Calculated properties

ZnCd2BeTe4 (Cm) by PBEsol => electron effective mass 0.10 electron masses